Within HSE06-D3(BJ)//r²SCAN+rVV10, the reaction O-[C3H9Si]* + MoCp2H2 → O-MoH(C5H5)2* + [C3H9Si]H (MoCp2H2 = bis(cyclopentadienyl)dihydridomolybdenum) at a full inhibitor layer of (dimethylamino)trimethylsilane (bound by SiMe3(NMe2) + H* → SiC3H9* + C2H7N; 2.8 per nm²), less one molecule per cell, on amorphous SiO2 with 4.1 OH per nm² (1.45 nm² cell) (remark: not checked against measurements; one patch of a glass that a learned potential made; the slab has a lower form) is found to have a final-state energy with products adsorbed, relative to reactants at infinite separation of 0.83 eV and a reaction energy including product desorption, relative to the separated reactants of 1.57 eV.
Within rev-vdW-DF2//r²SCAN+rVV10, the reaction Ru(EtCp)(dmpd) → Ru(dmpd)* + EtCp* (Ru(EtCp)(dmpd) = (2,4-dimethylpentadienyl)(ethylcyclopentadienyl)ruthenium) on bare tungsten(110) (surface cell area 1.13 nm²) (remark: not checked against measurements) is found to have a ΔEr for forming the adsorbed products from the non-interacting reactants, with the surface annealed of -4.30 eV.
the reaction CCHCHCC* → CHCHC* + C2* on Ru(10-15) was studied in optB88-vdW//rev-vdW-DF2 (remark: not checked against measurements), where its reaction energy relative to isolated adsorbed species, without coadsorbate interactions equals -0.21 eV.
The reaction butanal → C4H7O* + H* (by C-H scission, on the surface's metal atoms) on clean (100)-oriented TiN surface (surface cell area 1.16 nm²) was studied in RPBE//r²SCAN+rVV10 (remark: not checked against measurements), where its final-state energy with products adsorbed, relative to reactants at infinite separation equals 0.18 eV.
Within r²SCAN+rVV10, the reaction H* + H* → H2(g) (recombinative desorption) at neighbouring atoms of two dimers in one row (Ge-H and Ge-H) on H-covered Ge(001) 2×1 with one Sb atom bonded to the first atom as its dimer partner (no H on Sb, 2.56 nm² surface cell) (remark: not checked against measurements) is found to have an E_rxn to fully separated products of 1.59 eV, a reaction energy with products still adsorbed of 1.52 eV and an energy needed to release the adsorbed product into the gas phase of 0.07 eV.
the reaction Al(Me-amd)I* → Al(Me-amd)* + I* on Al-terminated θ-CuAl2(001) (Me-amd: N,N'-dimethylacetamidinate) was studied in r²SCAN+rVV10//rev-vdW-DF2 (remark: this method puts whole depositions too far uphill), where its reaction energy relative to isolated adsorbed species, without coadsorbate interactions equals 0.26 eV.
Within r²SCAN+rVV10//rev-vdW-DF2, H–I bond scission of HI* to H* + I* over Mo(110) (remark: not checked against measurements) is found to have a reaction energy relative to isolated adsorbed species, without coadsorbate interactions of -2.66 eV.
Within ωB97M-V//r²SCAN+rVV10, the reaction [CH3S]* + Hf(NMe2)4 → NMe2* + [CH3S]Hf(NMe2)3 (Hf(NMe2)4 = tetrakis(dimethylamido)hafnium) at a full inhibitor layer of methanethiol (bound by MeSH + OH* → CH3S* + H2O; 3.3 per nm²) on OH-terminated amorphous HfO₂ (6.7 OH nm⁻²) (surface cell area 1.19 nm²) (remark: not checked against measurements; one patch of a glass that a learned potential made) is found to have a final-state energy with products adsorbed, relative to reactants at infinite separation of -1.06 eV.
The etch step (*Ge)2SiF2 → the surface without it + SiF2(g) (SiF2 leaving; once the site has reacted with 1 F2; Ge in place of two of the site's Si neighbours) on silicon (100)-(2×1) with a single fluorine on each dimer atom (1.18 nm² supercell) was studied in r²SCAN+rVV10 (remark: not checked against measurements), where its ΔE_rxn (to adsorbed products) equals 2.43 eV.
C₂H₅* → CH₃* + CH₂* on Si-terminated NbSi₂(101̄2) was studied in optB88-vdW//rev-vdW-DF2 (remark: not checked against measurements), where its reaction energy relative to isolated adsorbed species, without coadsorbate interactions equals -0.14 eV.
Within RPBE//rev-vdW-DF2, the reaction Ti(CH3CH(CH3)O)4* → Ti(CH3CH(CH3)O)3(CH3C(CH3)O)* + H* on Si-terminated C49-TiSi2(021) (axes a < c < b) (remark: this method puts whole depositions too far uphill) is found to have a reaction energy relative to isolated adsorbed species, without coadsorbate interactions of -0.28 eV.
Within optB88-vdW//rev-vdW-DF2, the elementary step Al(Me-AMD)Cl* → Al(Me-AMD)* + Cl* over the Al–Co-terminated (110) surface of CoAl (Me-amd: N,N'-dimethylacetamidinate) (remark: this method puts whole depositions too far uphill) is found to have a reaction energy relative to isolated adsorbed species, without coadsorbate interactions of -0.06 eV.
Within r²SCAN+rVV10, the reaction C2H5* → H* + C2H4(g) (β-hydride elimination; the group's β H atom goes to a surface Ge atom that is two bonds from its site) at the two atoms of one dimer (Ge-C2H5 and Ge-H) on otherwise unpassivated Si(001)-(2×1) with Ge in the topmost layer (2.36 nm² supercell) (remark: not checked against measurements; a state with two lone dangling bonds may have a lower, spin-polarized form; its electronic state is in doubt) is found to have an E_rxn to fully separated products of 1.94 eV and an energy needed to release the adsorbed product into the gas phase of 0.63 eV.
CH₂C(a) → CHC(a) + H(a) on the (110) face of CsCl-prototype RuSi terminated by both Ru and Si was studied in optB88-vdW//rev-vdW-DF2 (remark: not checked against measurements), where its reaction energy relative to isolated adsorbed species, without coadsorbate interactions equals 0.92 eV.
Within rev-vdW-DF2, CH₂OH(ads) → CHOH(ads) + H(ads) on the Rh(211) surface (remark: not checked against measurements) is found to have a reaction energy relative to isolated adsorbed species, without coadsorbate interactions of -0.37 eV.
Within optB88-vdW//rev-vdW-DF2, the reaction Al(N(CH3)2)2Cl* → Al(N(CH3)2)Cl* + N(CH3)2* on Al-terminated RuAl(100) (remark: this method puts whole depositions too far uphill) is found to have a reaction energy relative to isolated adsorbed species, without coadsorbate interactions of 0.90 eV.
The reaction SiH3* → SiH2* + H* (decomposition of an adsorbed fragment; the group's H moves to a surface Si atom that is two bonds from its site) at two neighbouring atoms of a step's edge (Si-SiH3 and bare Si) on otherwise H-covered 4H-SiC(000-1) with bilayer steps (2.62 nm² cell) was studied in rev-vdW-DF2//r²SCAN+rVV10 (remark: not checked against measurements), where its reaction energy ΔE equals -0.06 eV.
breakdown of CH₃CH(CH₃)NCHCH already adsorbed on Ni/Si-terminated NiSi(111) into CH₃CH(CH₃)N* and C₂H₂* was studied in r²SCAN+rVV10//rev-vdW-DF2 (remark: not checked against measurements), where its reaction energy relative to isolated adsorbed species, without coadsorbate interactions equals -0.23 eV.
CHOH* → HCO* + H* on the Si-terminated tetragonal WSi₂(112) surface was studied in RPBE//rev-vdW-DF2 (remark: not checked against measurements; the surface itself rearranges), where its reaction energy relative to isolated adsorbed species, without coadsorbate interactions equals -0.55 eV.
Within rev-vdW-DF2//r²SCAN+rVV10, the reaction [C8H17S]* + Ru(EtCp)2 → EtCp* + [C8H17S]Ru(EtCp) (Ru(EtCp)2 = bis(ethylcyclopentadienyl)ruthenium) at a full inhibitor layer of 1-octanethiol (bound by OctSH → C8H17S* + ½ H2; 6.1 per nm²), less one molecule per cell, on bare copper(111) (surface cell area 1.48 nm²) (remark: not checked against measurements) is found to have a reaction energy including product desorption, relative to the separated reactants of 3.36 eV.
Within r²SCAN+rVV10//rev-vdW-DF2, the conversion of adsorbed ScHBr₂ and adsorbed hydrogen into adsorbed ScBr₂ and adsorbed H₂ on Al/Sc-terminated Al₃Sc(111) (remark: this method puts whole depositions too far uphill) is found to have a reaction energy relative to isolated adsorbed species, without coadsorbate interactions of 0.58 eV.
Within rev-vdW-DF2, the reaction NO* → N* + O* on Ir(211) (remark: not checked against measurements) is found to have a reaction energy relative to isolated adsorbed species, without coadsorbate interactions of -1.29 eV.
Within rev-vdW-DF2, the Pt(CH₃)₃* → Pt(CH₃)₂* + CH₃* reaction on silicon-terminated PtSi(011) (axes b < a < c) (remark: this method puts whole depositions too far uphill; a pose with a barely broken bond is lower) is found to have a reaction energy relative to isolated adsorbed species, without coadsorbate interactions of -1.58 eV.
The reaction Al-O + NH3 → Al-NH2 + H-O of one molecule with one Al-O bond in a-Al₂O₃ (single typical site: bond length 1.77 Å, Al under attack with 4 O neighbors, departing O with 3 Al neighbors and angles to the bond of 115° and 118°) was studied in rev-vdW-DF2 on r²SCAN+rVV10 geometries (remark: the same calculation in r2SCAN+rVV10 missed its lab check on reaction energies; a learned potential made the glass; other bonds change too; the search is unsure in glasses with a metal; the attacked bond doesn't fully break), where its product-state energy with the free molecule plus empty glass as the zero of energy (negative = more stable) equals 2.04 eV.
CH₃C(CH)NCHC* → CH₃C(CH)N* + CHC* on Si-terminated CoSi₂(111) was studied in rev-vdW-DF2 (remark: not checked against measurements), where its reaction energy relative to isolated adsorbed species, without coadsorbate interactions equals 0.23 eV.
the MoSi₂(101̄1) surface reaction SiH₂I₂* → SiHI₂* + H* (hexagonal crystal structure, Si-terminated slab) was studied in rev-vdW-DF2 (remark: not checked against measurements; the surface itself rearranges; an adsorbate has partly split), where its reaction energy relative to isolated adsorbed species, without coadsorbate interactions equals -1.22 eV.
The reaction N-H* + Ru(EtCp)2 → N-Ru(EtCp)* + EtCpH (Ru(EtCp)2 = bis(ethylcyclopentadienyl)ruthenium) at a full inhibitor layer of butylamine (bound by BuNH2 → C4H11N*; 1.7 per nm²), less one molecule per cell, on amorphous Si₃N₄ with 4.3 NH₂ and 4.3 NH per 100 Å² of surface (surface cell area 1.16 nm²) was studied in optB88-vdW//r²SCAN+rVV10 (remark: not checked against measurements; its edge-sharing tetrahedra may be unusually reactive; one patch of a glass that a learned potential made; the separated products may be too high; the slab has a lower form), where its reaction energy including product desorption, relative to the separated reactants equals 1.21 eV.
the decomposition SiCl₃CH₂CHCH₂* → SiCl₂CH₂CHCH₂* + Cl* over MnP-structured RhSi (011), Si termination, axes b < a < c was studied in r²SCAN+rVV10//rev-vdW-DF2 (remark: not checked against measurements), where its reaction energy relative to isolated adsorbed species, without coadsorbate interactions equals -1.42 eV.
Within optB88-vdW//rev-vdW-DF2, AlH(CH₃)I* → AlHI* + CH₃* on Al-terminated Al₃Ta(110) (remark: this method puts whole depositions too far uphill) is found to have a reaction energy relative to isolated adsorbed species, without coadsorbate interactions of 0.67 eV.
Within r²SCAN+rVV10//rev-vdW-DF2, IrH(PF₃)* -> Ir(PF₃)* + H* on IrSi(011) with Si termination, in the b < a < c setting (remark: this method puts whole depositions too far uphill) is found to have a reaction energy relative to isolated adsorbed species, without coadsorbate interactions of 0.37 eV.
Within optB88-vdW//rev-vdW-DF2, dissociation of adsorbed Si₃H₈ into SiH₃SiH₂SiH₂* and H* on Si-terminated Mo₃Si(110) (remark: not checked against measurements; an adsorbate has partly split) is found to have a reaction energy relative to isolated adsorbed species, without coadsorbate interactions of 0.04 eV.
Within RPBE//rev-vdW-DF2, the reaction Al(N(CH3)2)(acac)* → Al(N(CH3)2)* + acac* on Al/Ni-terminated NiAl(110) (acac: acetylacetonate) (remark: this method puts whole depositions too far uphill) is found to have a reaction energy relative to isolated adsorbed species, without coadsorbate interactions of 1.20 eV.